scheelite-type barium tungstate | r²SCANh | electronic permittivity 3.17 | lowest optical vibration at Γ 63 cm⁻¹ | highest vibration at Γ, with the longitudinal shift 955 cm⁻¹
CdMg$_2$Se$_3$ in Cmc2$_1$ | HSEsol | electronic permittivity 4.78 | lowest optical vibration at Γ 45 cm⁻¹ | highest vibration at Γ, with the longitudinal shift 328 cm⁻¹